Relaxed structures from a DFT study of these cases:
- C on O's site with added H near the interface of amorphous SiO2 on amorphous InGaZnO4
- C on O's site near the interface of amorphous SiO2 on amorphous InGaZnO4

They can include metastable forms and reference structures, such as a clean host or a free molecule. Learned potentials proposed many of the starting structures, and made any amorphous part.

A periodic cell (CGa20In20O149Si35Zn20, charge +4), relaxed in r2SCAN:
245
Lattice="11 0 0 0 11 0 0 0 26.3236" pbc="T T T"
Si 9.595 10.095 0.15
O 7.036 1.489 0.198
O 4.68 2.792 0.33
In 4.71 4.905 0.365
O 1.622 7.285 0.524
O 8.023 9.729 0.547
Zn 0.257 5.759 0.592
O 10.097 0.534 0.72
Zn 8.909 2.064 0.688
O 2.161 10.277 0.734
Ga 6.5 10.815 0.736
O 2.028 2.441 0.797
O 9.283 6.092 0.847
O 10.474 8.961 0.922
In 1.039 0.759 1.68
In 9.009 7.785 1.853
Ga 1.077 8.571 1.94
C 6.572 5.887 2.13
O 8.792 3.173 2.245
Zn 2.237 3.689 2.266
O 0.632 4.743 2.264
O 3.928 4.994 2.328
O 6.126 10.635 2.479
Zn 4.649 9.277 2.814
O 2.676 8.379 2.881
Ga 10.376 3.565 3.025
O 7.061 5.384 3.019
O 10.88 7.427 3.065
O 0.698 10.19 3.115
O 0.306 1.98 3.226
O 5.819 2.583 3.193
O 3.531 10.877 3.215
Zn 3.574 6.738 3.477
O 8.284 8.672 3.506
Zn 7.682 2.481 3.63
O 5.285 7.635 3.59
Ga 4.604 3.834 3.681
O 3.023 2.871 3.817
Zn 7.476 10.322 3.893
In 5.064 0.867 4.085
Zn 0.603 5.843 4.086
Ga 2.268 9.938 4.128
O 8.507 0.846 4.426
In 10.665 0.598 4.72
O 10.194 4.436 4.66
O 2.399 6.042 4.847
In 9.872 8.146 4.838
Zn 6.641 7.67 4.881
O 5.944 10.268 5.144
O 4.852 4.619 5.337
O 8.28 6.853 5.327
O 1.792 0.496 5.396
Ga 2.619 2.133 5.473
O 7.297 3.118 5.548
O 2.827 8.98 5.629
O 10.684 9.769 5.734
In 8.282 4.916 5.762
O 4.421 1.831 5.907
O 0.167 6.9 6.024
Zn 4.796 9.166 6.249
Ga 3.252 5.009 6.277
O 10.263 1.822 6.415
O 1.919 3.605 6.427
Ga 1.928 7.505 6.377
Zn 10.913 3.653 6.48
In 8.139 1.352 6.562
Ga 5.654 3.453 6.701
O 6.199 7.928 6.965
In 2.009 10.432 7.31
O 8.275 10.444 7.332
O 9.573 4.843 7.394
O 3.116 6.463 7.355
O 6.753 4.871 7.536
O 6.214 1.754 7.64
Zn 10.13 9.755 7.632
Ga 10.27 6.594 7.67
Ga 4.53 0.961 7.79
O 4.156 10.152 7.767
O 2.724 1.376 7.932
O 4.118 3.925 7.856
Ga 7.518 8.878 7.894
O 9.207 8.03 8.025
O 1.454 8.51 7.969
Ga 2.404 3.103 8.433
Zn 5.704 6.644 8.444
O 8.573 2.271 8.521
O 0.364 10.923 8.539
Zn 10.438 1.611 8.554
Ga 7.966 4.048 8.747
O 0.556 3.229 8.819
O 0.534 6.049 8.859
In 2.335 7.065 9.365
Ga 6.764 1.521 9.498
O 4.36 7.706 9.493
O 6.896 9.195 9.6
O 4.97 0.795 9.73
Ga 10.788 4.621 9.783
O 6.604 3.358 9.927
Zn 4.821 4.139 9.885
In 4.794 9.659 9.938
O 8.968 5.011 9.957
O 3.115 3.066 10.198
Zn 0.889 9.79 10.191
O 6.286 6.158 10.38
O 3.497 5.591 10.535
O 2.823 10.207 10.787
O 7.62 0.757 10.897
O 10.251 10.52 10.884
O 1.365 8.074 11.044
In 8.34 9.723 11.045
In 3.105 1.213 11.092
Ga 7.92 5.925 11.257
Ga 4.774 6.761 11.333
O 9.732 2.637 11.438
O 0.535 5.028 11.402
Zn 2.362 4.322 11.516
O 8.934 7.406 11.659
Ga 10.54 1.034 11.945
In 7.711 2.668 11.939
O 1.244 1.737 12.005
O 4.786 8.576 12.004
O 5.641 2.542 12.318
In 0.14 6.984 12.37
O 7.554 4.699 12.576
Zn 10.531 3.94 12.69
In 2.691 8.993 12.773
O 4.554 5.782 13.042
O 7.594 9.548 12.96
O 3.558 1.156 13.128
O 2.455 4.22 13.438
O 2.181 6.925 13.356
O 9.883 0.137 13.468
Si 5.083 1.581 13.545
O 5.902 0.181 13.645
Zn 8.515 7.93 13.606
Ga 5.75 9.24 13.559
O 10.179 5.611 13.666
O 10.409 8.474 13.689
O 1.345 10.261 13.706
In 5.921 4.28 13.917
Si 3.102 5.677 13.875
Zn 7.866 0.228 14.021
In 1.878 2.132 14.058
O 8.18 2.167 14.062
O 10.816 2.749 14.164
Si 10.83 9.968 14.156
O 6.568 7.705 14.308
O 4.04 9.232 14.485
O 5.11 2.58 14.782
Si 9.433 2.635 15.022
Si 9.722 5.553 15.224
O 8.607 6.746 15.419
O 3.42 5.664 15.452
O 9.063 4.119 15.559
O 6.36 5.307 15.564
Si 6.942 6.767 15.594
O 10.421 10.104 15.732
O 2.059 2.11 16.029
Si 3.99 9.714 16.062
O 9.7 1.628 16.25
O 0.001 5.786 16.159
O 5.373 10.542 16.22
O 7.901 10.814 16.302
O 2.713 10.6 16.46
Si 9.507 0.072 16.644
O 4.402 3.726 17.011
Si 3.56 5.077 16.966
O 6.532 7.497 16.962
O 4.083 8.472 17.076
Si 6.512 0.159 17.157
Si 2.429 1.056 17.166
O 6.296 1.745 17.342
O 2.061 4.854 17.551
Si 0.588 5.508 17.628
Si 5.146 7.497 17.806
Si 4.968 2.521 17.894
O 4.381 6.094 17.926
O 3.768 1.438 18.024
O 1.213 0.949 18.234
O 9.829 10.832 18.193
O 0.707 6.957 18.333
O 10.577 4.579 18.498
O 6.546 10.444 18.604
Si 10.856 0.751 19.068
O 5.43 3.134 19.34
O 5.655 8.012 19.261
O 10.022 2.118 19.351
O 2.728 8.088 19.647
Si 10.341 3.63 19.779
Si 1.286 7.353 19.764
Si 5.941 9.523 19.773
O 3.16 3.972 20.326
O 4.483 9.998 20.329
O 0.207 0.038 20.471
O 0.276 8.386 20.484
Si 4.744 3.893 20.562
O 0.674 3.524 20.679
O 1.478 6.037 20.698
O 9.188 4.265 20.779
O 5.231 5.436 20.801
Si 3.424 8.905 20.86
Si 1.848 4.518 21.061
O 6.915 9.521 21.059
Si 0.67 9.738 21.285
O 2.257 9.702 21.644
O 4.123 7.771 21.84
O 5.04 3.116 21.957
Si 5.047 6.459 22.014
O 6.237 0.815 22.155
Si 8.888 4.022 22.338
O 6.522 6.987 22.425
Si 6.875 10.364 22.438
O 7.622 3.068 22.541
Si 6.204 2.311 22.709
O 2.084 4.468 22.68
O 10.924 9.71 22.703
O 8.42 10.615 22.863
O 10.211 3.476 23.081
O 8.912 8.04 23.173
O 8.505 5.405 23.262
O 4.435 5.641 23.339
Si 7.806 6.907 23.366
Si 9.503 9.555 23.379
O 6.095 9.642 23.66
Si 2.966 5.106 23.826
O 5.854 2.273 24.295
O 2.275 6.422 24.491
Si 10.7 3.465 24.624
O 0.993 2.489 24.778
O 7.239 6.93 24.924
O 9.795 9.889 24.924
In 5.555 8.294 24.988
O 3.118 3.957 25.052
O 3.072 8.956 25.084
O 3.106 0.917 25.229
O 10.889 4.978 25.2
O 9.318 3.069 25.449
Si 2.447 2.426 25.536
In 8.514 5.09 25.57
Si 2.71 7.439 25.654
Si 6.062 2.629 25.836
Si 3.285 10.423 25.909
O 6.654 4.187 26.013
O 4.277 6.936 26.096
O 4.913 10.095 26.286

A periodic cell (CGa20In20O149Si35Zn20, charge +1, net moment 1 μB), relaxed in r2SCAN:
245
Lattice="11 0 0 0 11 0 0 0 26.3236" pbc="T T T"
In 8.83 4.628 0.186
Si 9.548 10.13 0.264
O 6.779 1.709 0.382
O 7.878 9.982 0.382
O 4.648 3.504 0.46
O 1.497 7.464 0.537
Zn 8.834 1.806 0.692
O 2.088 2.481 0.749
In 5.286 5.565 0.651
Zn 0.448 5.82 0.749
Ga 6.346 10.969 0.736
O 2.135 10.396 0.807
O 10.087 0.483 0.899
O 10.163 8.876 1.098
O 9.6 6.01 1.401
In 8.451 7.695 1.608
O 9.007 3.267 2.036
Zn 2.889 3.839 2.043
Ga 0.952 8.675 1.972
In 1.788 0.967 2.186
O 1.05 4.697 2.275
O 4.293 5.357 2.51
O 5.986 10.668 2.473
O 2.74 8.459 2.826
Zn 4.523 9.384 2.759
Ga 10.641 3.609 2.894
O 5.96 2.796 3.087
O 0.728 10.244 3.13
O 0.145 7.475 3.19
O 0.367 2.006 3.331
O 3.45 10.949 3.347
O 3.083 2.521 3.466
Zn 7.819 2.526 3.469
O 8.121 8.543 3.456
Ga 5.505 4.473 3.701
Zn 3.628 6.934 3.69
O 6.978 5.561 3.789
Zn 7.391 10.275 3.843
In 5 1.19 4.004
Zn 0.754 5.85 4.029
O 8.514 0.848 4.16
O 5.112 8.152 4.228
Ga 2.202 9.863 4.201
O 10.271 4.489 4.51
In 10.589 0.584 4.652
Zn 6.805 7.376 4.707
In 9.891 8.115 4.687
O 2.439 6.092 4.926
Ga 2.521 2.179 5.197
O 6.141 10.848 5.246
O 1.701 0.526 5.413
O 4.745 4.541 5.381
In 8.308 4.964 5.396
O 7.271 3.124 5.503
O 8.463 6.999 5.702
O 2.653 8.976 5.705
O 10.476 9.784 5.671
O 4.235 1.858 5.906
Zn 5.031 9.261 5.984
O 0.152 6.952 6.078
In 7.902 1.223 6.343
O 10.066 1.832 6.298
O 1.832 3.545 6.281
Ga 3.165 4.957 6.289
Zn 10.819 3.629 6.351
Ga 1.867 7.495 6.496
Ga 5.62 3.492 6.695
O 6.183 7.938 6.977
O 9.42 4.802 7.255
In 2.022 10.454 7.28
O 3 6.375 7.435
O 8.177 10.487 7.441
O 6.132 1.827 7.58
O 6.604 4.902 7.577
Ga 10.07 6.589 7.561
Zn 10.046 9.774 7.566
O 4.24 10.136 7.573
Ga 4.503 0.959 7.669
O 3.996 3.889 7.857
Ga 7.51 8.822 7.873
O 1.522 8.578 8.143
O 2.734 1.258 8.187
O 9.208 8.079 8.223
Zn 10.33 1.611 8.34
O 8.478 2.234 8.438
Ga 2.363 3.026 8.418
Zn 5.673 6.614 8.372
O 0.298 10.953 8.419
Ga 7.95 4.044 8.58
O 0.519 3.216 8.729
O 0.391 6.091 8.8
Ga 6.818 1.494 9.398
In 2.29 6.963 9.398
O 4.339 7.647 9.494
O 6.863 9.12 9.594
O 5.037 0.73 9.669
Ga 10.772 4.618 9.702
Zn 4.814 4.105 9.82
In 4.777 9.62 9.759
O 6.606 3.331 9.889
O 8.939 4.919 9.898
Zn 0.913 9.661 9.983
O 3.104 3.047 10.207
O 6.295 6.147 10.383
O 3.503 5.556 10.564
O 2.839 10.143 10.725
O 7.678 0.745 10.846
O 10.32 10.394 10.836
In 8.376 9.682 10.886
In 3.145 1.148 10.971
O 1.386 8.024 11.066
Ga 7.937 5.887 11.187
O 0.544 4.982 11.338
Ga 4.788 6.753 11.301
O 9.788 2.577 11.405
Zn 2.373 4.277 11.521
O 8.986 7.329 11.636
Ga 10.593 0.951 11.821
In 7.749 2.71 11.789
O 1.29 1.647 11.968
O 4.772 8.537 12.025
O 5.72 2.548 12.324
In 0.147 6.935 12.339
Zn 10.579 3.873 12.646
O 7.618 4.689 12.556
In 2.707 8.969 12.723
O 7.596 9.514 12.805
O 3.622 1.147 13.047
O 4.592 5.762 13.053
O 9.942 0.102 13.392
O 2.48 4.205 13.447
O 2.207 6.904 13.365
Si 5.131 1.574 13.517
Zn 8.527 7.93 13.525
Ga 5.776 9.238 13.508
O 5.954 0.171 13.629
Zn 7.929 0.26 13.668
O 10.246 5.543 13.652
O 10.417 8.433 13.67
O 1.382 10.199 13.759
In 5.98 4.259 13.882
Si 3.138 5.663 13.87
In 1.927 2.073 13.996
O 8.238 2.149 13.996
Si 10.84 9.927 14.132
O 10.878 2.714 14.157
O 6.666 7.789 14.368
O 4.106 9.277 14.509
O 5.14 2.565 14.767
Si 9.477 2.584 14.981
Si 9.772 5.499 15.199
O 8.669 6.695 15.419
O 9.109 4.067 15.54
O 6.376 5.342 15.518
O 3.444 5.693 15.458
Si 7.015 6.777 15.603
O 10.352 10.061 15.688
O 2.185 2.135 15.971
O 0.055 5.738 16.138
Si 4.085 9.779 16.07
O 9.727 1.582 16.221
O 5.409 10.686 16.271
O 2.792 10.635 16.498
O 7.915 10.802 16.563
Si 9.523 0.041 16.67
O 4.483 3.802 17.026
Si 3.622 5.143 16.974
O 6.635 7.465 17.013
Si 2.534 1.119 17.143
O 4.216 8.552 17.107
Si 6.518 0.246 17.284
O 6.359 1.848 17.486
O 2.131 4.906 17.586
Si 0.638 5.524 17.614
Si 5.245 7.549 17.843
O 4.435 6.166 17.941
Si 5.017 2.636 17.976
O 3.827 1.538 18.059
O 1.32 1.032 18.206
O 10.013 10.784 18.183
O 0.719 7.003 18.278
O 10.643 4.583 18.489
O 6.387 10.566 18.751
Si 10.99 0.755 19.038
O 10.116 2.094 19.288
O 5.718 8.07 19.312
O 5.384 3.32 19.425
Si 10.437 3.594 19.749
Si 1.185 7.394 19.756
O 2.696 7.993 19.789
Si 5.874 9.575 19.901
O 0.188 8.492 20.39
O 0.385 0.107 20.464
O 3.242 4.449 20.461
O 4.39 9.923 20.488
O 0.811 3.5 20.605
Si 4.79 4.082 20.7
O 9.241 4.123 20.725
O 1.151 6.083 20.698
Si 3.366 8.801 21.028
Si 1.787 4.665 21.101
O 5.518 5.507 21.116
O 6.859 9.654 21.187
Si 0.607 9.762 21.306
O 2.149 9.546 21.802
O 4.919 3.16 22.024
O 4.13 7.7 21.989
O 6.205 0.974 22.311
Si 8.868 4.058 22.288
Si 5.059 6.434 22.354
O 7.513 3.242 22.568
O 10.689 9.808 22.613
Si 6.723 10.477 22.591
O 1.882 4.654 22.708
Si 6.118 2.474 22.853
O 8.617 5.567 22.863
O 10.133 3.493 23.119
O 6.383 6.997 23.172
O 8.224 10.652 23.2
O 8.796 8.138 23.39
O 4.308 5.526 23.488
Si 9.42 9.641 23.547
Si 7.951 6.812 23.555
O 5.719 9.787 23.63
Si 2.819 5.027 23.938
O 5.761 2.545 24.441
Si 10.527 3.302 24.678
O 2.201 6.339 24.694
O 0.743 2.241 24.782
O 2.89 3.702 24.861
O 9.938 9.896 25.04
O 3.011 0.909 25.147
O 2.864 9.034 25.066
O 7.933 6.551 25.248
In 5.637 8.519 25.15
O 9.142 2.816 25.405
Si 2.217 2.331 25.461
O 10.814 4.692 25.51
Si 2.631 7.527 25.705
Si 3.148 10.457 25.889
Si 5.946 2.95 25.992
O 6.845 4.329 26.132
C 7.102 7.202 26.135
O 4.169 7.181 26.201
O 4.777 10.225 26.3

A periodic cell (CGa20In20O149Si35Zn20, charge -1, net moment 1 μB), relaxed in r2SCAN:
245
Lattice="11 0 0 0 11 0 0 0 26.3236" pbc="T T T"
O 4.755 10.485 0.001
O 7.683 10.182 0.087
Si 9.328 10.127 0.171
O 6.718 1.959 0.38
O 1.352 7.544 0.446
O 9.923 0.592 0.619
Zn 8.751 2.187 0.646
O 4.548 3.702 0.563
Zn 0.36 5.782 0.608
O 1.865 2.564 0.664
Ga 6.304 0.225 0.767
O 2.084 10.534 0.768
In 5.33 5.871 0.939
O 9.466 6.069 1.036
O 9.88 9.04 1.249
C 6.398 7.772 1.435
In 0.873 0.907 1.626
Zn 2.954 3.733 1.944
Ga 0.668 8.554 2.018
In 8.493 7.549 2.122
O 9.001 3.208 2.244
O 0.998 4.79 2.233
Zn 5.31 9.149 2.641
O 6.399 10.987 2.563
O 4.27 5.332 2.686
Ga 10.63 3.687 2.916
O 2.26 8.2 2.952
O 0.666 10.258 3.082
O 3.897 10.454 3.148
O 6.057 2.882 3.192
O 10.597 7.406 3.174
O 0.364 2.039 3.277
O 3.211 2.461 3.366
Zn 7.858 2.423 3.589
Zn 3.58 6.955 3.619
In 4.937 1.168 3.719
Ga 5.601 4.553 3.783
Ga 2.372 9.842 3.915
O 7.129 5.618 3.969
Zn 0.749 5.982 3.962
O 8.099 8.649 3.986
O 5.137 7.989 4.241
Zn 7.364 10.385 4.275
O 8.618 0.85 4.465
O 10.37 4.531 4.58
In 10.777 0.614 4.721
O 2.409 6.133 4.945
Zn 6.842 7.324 5.002
In 9.923 8.271 4.969
Ga 2.663 2.249 5.086
O 1.96 0.547 5.225
O 5.776 10.831 5.38
O 4.895 4.734 5.483
In 8.442 4.935 5.495
O 2.729 9.026 5.61
O 4.472 2.089 5.716
O 7.358 3.134 5.676
Zn 4.832 9.047 5.91
O 10.858 9.854 5.858
O 8.65 6.94 6.05
O 0.232 7.027 6.131
O 1.987 3.566 6.211
Ga 3.238 5.015 6.258
O 10.345 1.876 6.376
Zn 0.011 3.706 6.38
Ga 1.959 7.551 6.451
In 8.184 1.374 6.569
Ga 5.67 3.486 6.71
O 6.231 7.86 6.939
Ga 4.798 0.701 6.96
O 8.298 10.358 7.112
In 2.059 10.489 7.158
O 9.567 4.749 7.366
O 3.084 6.423 7.419
Ga 10.053 6.642 7.555
O 4.331 10.021 7.585
O 6.205 1.663 7.694
O 6.689 4.859 7.688
Zn 10.144 9.847 7.699
O 3.052 1.221 7.844
Ga 7.572 8.805 7.792
O 4.109 3.927 7.882
O 1.656 8.63 8.15
Zn 10.546 1.703 8.428
Ga 2.593 2.888 8.374
Zn 5.738 6.556 8.381
O 9.277 8.168 8.367
O 0.46 0.023 8.489
O 8.659 2.217 8.496
Ga 8.03 3.97 8.641
O 0.754 3.256 8.72
O 0.407 6.17 8.814
In 2.348 6.942 9.367
Ga 6.623 1.376 9.546
O 4.414 7.591 9.52
O 6.884 9.201 9.467
Ga 10.866 4.637 9.627
In 4.749 9.595 9.68
Zn 4.876 4.076 9.805
O 6.651 3.242 9.931
O 9.019 4.827 9.973
Zn 1.015 9.618 9.96
O 5.048 0.584 10.097
O 3.202 2.928 10.204
O 6.355 6.106 10.425
O 3.551 5.497 10.558
O 7.766 0.694 10.839
In 8.417 9.585 10.797
O 2.832 10.071 10.787
O 10.372 10.288 10.816
In 3.235 1.065 11.089
O 1.43 7.942 11.07
Ga 7.994 5.824 11.211
O 0.605 4.922 11.309
Ga 4.823 6.699 11.311
O 9.863 2.478 11.399
Zn 2.424 4.189 11.471
O 9.028 7.279 11.631
Ga 10.649 0.846 11.796
In 7.823 2.664 11.771
O 1.341 1.559 12.004
O 4.778 8.441 12.075
In 0.176 6.867 12.318
O 5.793 2.485 12.395
Zn 10.654 3.797 12.597
O 7.663 4.63 12.578
In 2.719 8.886 12.717
O 7.58 9.435 12.706
O 4.614 5.686 13.075
O 3.671 1.109 13.166
O 9.975 0.018 13.373
O 2.506 4.128 13.425
O 2.219 6.824 13.382
Zn 7.964 0.189 13.519
Zn 8.536 7.906 13.499
Ga 5.78 9.191 13.509
Si 5.196 1.523 13.594
O 10.26 5.468 13.618
O 6.004 0.106 13.688
O 10.428 8.351 13.686
O 1.399 10.102 13.791
O 8.275 2.068 13.945
In 6.027 4.207 13.895
Si 3.154 5.585 13.875
In 1.945 2.034 14.019
Si 10.855 9.847 14.139
O 10.903 2.677 14.155
O 6.716 7.805 14.42
O 4.107 9.232 14.522
O 5.221 2.523 14.838
Si 9.488 2.523 14.941
Si 9.771 5.426 15.158
O 8.684 6.625 15.413
O 9.084 4.002 15.493
O 6.358 5.335 15.522
O 3.424 5.612 15.474
Si 7.037 6.749 15.627
O 10.334 10.001 15.688
O 2.143 2.052 16.001
O 0.054 5.641 16.105
Si 4.067 9.721 16.082
O 9.722 1.53 16.19
O 5.367 10.652 16.305
O 2.747 10.538 16.526
O 7.888 10.759 16.537
Si 9.493 10.995 16.644
Si 3.595 5.123 17.012
O 4.398 3.746 17.085
O 6.676 7.413 17.058
O 4.245 8.486 17.1
Si 2.485 1.026 17.164
Si 6.508 0.206 17.283
O 6.33 1.807 17.463
O 2.095 4.975 17.64
Si 0.572 5.519 17.615
Si 5.276 7.515 17.874
O 3.798 1.429 18.047
Si 4.968 2.546 17.974
O 4.46 6.129 17.954
O 1.273 0.984 18.237
O 0.536 7.022 18.234
O 9.956 10.773 18.169
O 10.569 4.578 18.484
O 6.438 10.545 18.764
Si 10.908 0.755 19.038
O 10.038 2.106 19.267
O 5.727 8.082 19.337
O 5.332 3.136 19.448
O 2.554 8.133 19.582
Si 1.099 7.423 19.681
Si 10.289 3.616 19.757
Si 5.841 9.606 19.926
O 4.309 9.968 20.338
O 3.074 4.09 20.396
O 0.106 8.453 20.437
O 0.243 0.092 20.465
O 1.258 6.074 20.548
O 0.603 3.551 20.686
Si 4.645 3.889 20.684
O 9.051 4.165 20.679
O 5.242 5.38 20.929
Si 3.277 8.843 20.855
Si 1.72 4.625 21.07
Si 0.548 9.759 21.306
O 6.694 9.772 21.284
O 3.984 7.675 21.738
O 2.117 9.598 21.691
O 4.833 3.014 22.031
Si 4.962 6.444 22.116
Si 8.709 4.037 22.263
O 7.415 3.107 22.491
O 6.41 7.029 22.485
O 1.869 4.753 22.661
O 10.752 9.839 22.684
O 6.024 0.854 22.837
Si 6.696 10.38 22.81
Si 6.01 2.452 22.983
O 10.028 3.467 22.994
O 8.437 5.466 23.037
O 8.85 8.077 23
O 8.269 10.629 23.173
Si 7.764 6.935 23.327
O 4.292 5.626 23.37
Si 9.407 9.533 23.482
Si 2.804 5.185 23.892
O 6.003 9.393 23.859
O 5.676 2.883 24.507
Si 10.474 3.464 24.554
O 2.179 6.519 24.58
O 0.668 2.382 24.691
O 2.831 3.857 24.84
O 7.47 6.957 24.928
O 9.816 9.601 25.042
O 2.95 1.056 25.097
O 2.812 9.197 25.081
O 10.805 4.946 25.17
Si 2.144 2.47 25.387
O 9.081 3.145 25.357
In 8.623 5.287 25.704
Si 2.582 7.671 25.669
In 5.941 8.545 25.693
Si 3.14 10.609 25.889
Si 5.861 3.23 26.079
O 4.095 7.254 26.146
O 6.764 4.581 26.268

A periodic cell (CGa20In20O149Si35Zn20, charge +1, net moment 1 μB), relaxed in r2SCAN:
245
Lattice="11 0 0 0 11 0 0 0 26.3236" pbc="T T T"
O 7.699 9.971 0.248
Si 9.355 9.999 0.158
O 4.611 10.24 0.26
O 6.707 1.757 0.361
Zn 0.521 5.617 0.375
O 1.599 7.31 0.549
O 9.885 0.477 0.645
Zn 8.711 2.06 0.62
O 1.914 2.321 0.61
O 4.611 3.547 0.553
O 1.879 10.214 0.707
Ga 6.235 0.039 0.759
O 9.667 5.904 0.786
In 5.417 5.577 0.963
O 10.089 8.915 1.128
In 0.814 0.762 1.592
Zn 2.713 3.667 1.831
Ga 0.99 8.602 1.871
In 8.95 7.351 2.042
O 0.954 4.657 2.129
O 8.911 3.219 2.154
C 7.11 6.029 2.446
O 6.098 10.691 2.531
O 4.031 5.33 2.585
Zn 4.525 9.421 2.638
Ga 10.555 3.62 2.838
O 2.687 8.494 2.833
O 10.95 7.4 3.093
O 0.613 10.195 3.115
O 0.347 1.992 3.19
O 5.873 2.709 3.201
O 3.518 0.005 3.308
Zn 7.745 2.606 3.54
O 6.914 5.432 3.515
O 3.155 2.99 3.642
O 8.289 8.691 3.638
Ga 4.733 4.042 3.715
Zn 3.644 6.965 3.664
Zn 7.521 10.377 3.849
Zn 0.834 5.815 3.852
In 5.106 1.006 4.093
Ga 2.211 10.012 4.084
O 5.128 8.181 4.211
O 8.549 0.954 4.287
O 10.313 4.515 4.492
In 10.636 0.683 4.702
In 9.993 8.224 4.818
O 2.39 6.17 4.932
Zn 6.86 7.718 4.88
Ga 2.591 2.24 5.21
O 1.729 0.631 5.369
O 4.814 4.692 5.44
O 6.249 10.775 5.359
O 7.3 3.207 5.538
In 8.383 4.951 5.52
O 8.454 6.943 5.57
O 2.613 9.091 5.638
O 10.564 9.904 5.794
O 4.304 1.898 5.899
Zn 4.954 9.281 5.979
O 0.161 7.034 6.135
O 10.142 1.933 6.344
O 1.907 3.601 6.346
Ga 3.188 5.047 6.305
In 7.97 1.287 6.405
Zn 10.914 3.718 6.367
Ga 1.898 7.582 6.454
Ga 5.659 3.568 6.726
O 6.245 8.012 6.968
In 2.015 10.52 7.246
O 9.528 4.863 7.319
O 3.03 6.476 7.416
O 6.173 1.882 7.59
O 6.692 4.957 7.606
O 4.234 10.164 7.572
O 8.214 10.593 7.594
Ga 4.551 0.981 7.677
Ga 10.155 6.643 7.652
Zn 10.078 9.859 7.684
O 4.063 3.967 7.891
Ga 7.523 8.92 7.92
O 1.549 8.641 8.144
O 2.779 1.315 8.153
O 9.216 8.128 8.18
Zn 10.395 1.694 8.381
Ga 2.426 3.081 8.421
Zn 5.754 6.656 8.395
O 0.363 0.039 8.477
O 8.527 2.283 8.461
Ga 7.975 4.069 8.661
O 0.585 3.273 8.77
O 0.445 6.149 8.88
Ga 6.863 1.497 9.405
In 2.343 7.03 9.394
O 4.399 7.66 9.481
O 5.074 0.739 9.65
O 6.876 9.097 9.644
Ga 10.81 4.651 9.736
In 4.793 9.638 9.775
O 6.642 3.333 9.922
Zn 4.858 4.137 9.857
O 8.979 4.964 9.939
Zn 0.955 9.693 10.001
O 3.154 3.069 10.221
O 6.305 6.12 10.416
O 3.506 5.591 10.57
O 2.87 10.156 10.717
O 10.324 10.373 10.835
O 7.693 0.729 10.855
In 3.145 1.164 10.96
In 8.379 9.668 10.96
O 1.416 8.044 11.092
Ga 7.945 5.878 11.245
Ga 4.801 6.75 11.327
O 9.783 2.571 11.411
O 0.565 4.984 11.378
Zn 2.401 4.295 11.53
O 8.979 7.338 11.667
Ga 10.58 0.938 11.818
In 7.751 2.667 11.845
O 1.28 1.639 11.946
O 4.78 8.53 12.027
O 5.712 2.513 12.332
In 0.169 6.932 12.358
O 7.607 4.661 12.585
Zn 10.587 3.86 12.655
In 2.712 8.959 12.737
O 7.602 9.498 12.88
O 3.609 1.111 13.031
O 4.581 5.737 13.067
O 9.927 0.085 13.388
O 2.203 6.882 13.389
Si 5.11 1.54 13.521
O 2.475 4.176 13.454
Ga 5.768 9.204 13.536
O 10.224 5.535 13.645
Zn 8.537 7.903 13.576
O 5.931 0.14 13.657
O 10.433 8.424 13.683
O 1.38 10.216 13.735
Zn 7.911 0.218 13.801
In 5.953 4.228 13.898
Si 3.128 5.634 13.892
In 1.909 2.029 13.98
O 8.219 2.12 14.018
Si 10.846 9.926 14.127
O 10.862 2.691 14.158
O 6.63 7.726 14.362
O 4.08 9.206 14.502
O 5.096 2.536 14.766
Si 9.466 2.567 14.991
Si 9.755 5.48 15.193
O 8.649 6.676 15.409
O 9.092 4.05 15.537
O 6.374 5.285 15.541
O 3.438 5.64 15.478
Si 6.99 6.731 15.608
O 10.376 10.06 15.687
O 2.126 2.026 15.954
O 0.038 5.712 16.127
Si 4.043 9.672 16.077
O 9.703 1.563 16.23
O 5.386 10.549 16.277
O 2.737 10.517 16.479
O 7.898 10.754 16.457
Si 9.503 0.014 16.654
O 4.399 3.711 17.042
Si 3.589 5.084 17
O 6.617 7.423 17.014
Si 2.47 1.001 17.119
O 4.172 8.432 17.092
Si 6.509 0.149 17.249
O 6.311 1.749 17.398
O 2.085 4.91 17.601
Si 0.583 5.502 17.623
Si 4.962 2.504 17.927
Si 5.229 7.475 17.855
O 3.786 1.395 18.001
O 4.446 6.076 17.958
O 1.256 0.939 18.183
O 9.927 10.746 18.18
O 0.602 6.982 18.284
O 10.579 4.544 18.47
O 6.462 10.486 18.728
Si 10.926 0.705 19.036
O 10.063 2.055 19.267
O 5.712 8.021 19.308
O 5.346 3.087 19.399
Si 10.32 3.568 19.734
Si 1.158 7.371 19.734
O 2.633 8.042 19.652
Si 5.88 9.534 19.894
O 3.105 4.088 20.347
O 4.374 9.906 20.384
O 0.321 0.049 20.451
O 0.171 8.424 20.461
Si 4.669 3.847 20.634
O 1.267 6.035 20.628
O 0.633 3.509 20.666
O 9.066 4.089 20.653
O 5.301 5.322 20.91
Si 3.354 8.772 20.914
Si 1.754 4.57 21.066
O 6.782 9.621 21.227
Si 0.628 9.73 21.315
O 2.189 9.546 21.73
O 4.066 7.605 21.814
O 4.824 2.962 21.983
Si 5.03 6.344 22.131
Si 8.751 3.908 22.226
O 7.393 3.093 22.506
O 6.485 6.902 22.546
O 6.069 0.776 22.602
O 1.941 4.621 22.665
O 10.823 9.819 22.694
Si 6.751 10.316 22.708
Si 6.002 2.346 22.896
O 10.033 3.221 22.926
O 8.914 8.021 22.922
O 8.596 5.356 23.023
O 8.316 10.587 23.078
Si 7.903 6.824 23.276
O 4.377 5.467 23.367
Si 9.443 9.49 23.41
O 6.044 9.43 23.844
Si 2.926 4.917 23.887
O 5.63 2.587 24.459
Si 10.544 3.205 24.463
O 0.718 2.099 24.619
O 2.936 3.523 24.748
O 2.362 6.16 24.784
O 7.671 6.835 24.894
O 10.937 4.68 25.032
O 9.757 9.554 24.992
O 2.938 0.737 25.114
O 2.906 8.899 25.106
Si 2.186 2.189 25.317
O 9.17 2.923 25.315
In 6.175 8.338 25.549
In 8.715 5.052 25.553
Si 2.802 7.393 25.75
Si 3.085 10.316 25.922
Si 5.875 3.031 25.992
O 6.822 4.36 26.052
O 4.338 7.087 26.253
